Calculations on Ge5Si3 (space group Cm) with B3LYP+SOC yield a volume of 22.6 Å³/atom.
With r2SCAN, we obtain for ordered MgS$_{0.25}$Se$_{0.5}$Te$_{0.25}$ (space group P$\bar{4}$m2) an energy of formation of -1.39 eV/atom.
Calculations on Mg2Cd3Se5 (space group I-4m2) (+0.5% biaxial strain in the (001) plane) with DD-r2SCANH yield a calculated smallest direct gap of 2.801 eV.
With HSE06, we obtain for SrBeSbH (space group P3m1) an energy of formation of -0.70 eV/atom.
With r2SCAN+SOC, we obtain for lanthanum copper silicide (LaCuSi) (space group P6$_3$/mmc) (uniaxially strained by -4.5% along [11$\bar{2}$0], zero transverse strain) a density of states within about 0.2 eV of the Fermi level of 0.520 states/eV per atom.
Calculations on AlB$_3$P$_3$As (space group Pm) with PBEsol yield a shear modulus (Hill average) of 96.11 GPa, a Young's modulus (Hill average) of 230.9 GPa, a Poisson's ratio (Hill average) of 0.201, a Vickers hardness (empirical estimate) of 14.51 GPa, a longitudinal speed of sound in a polycrystal of 8.782 km/s and a transverse speed of sound in a polycrystal of 5.371 km/s.
With SevenNet-0 (machine-learned potential), we obtain for indium tin antimonide (InSnSb) (space group P3m1) (-0.75% uniaxial strain parallel to [0001]) (remark: without LO-TO splitting) a top optical phonon of 103 cm-1.
Calculations on Al$_2$PBi (space group I$\bar{4}$2d) (+3% uniaxial strain parallel to [001]) with r2SCAN yield a volume of 25.8 Å³/atom.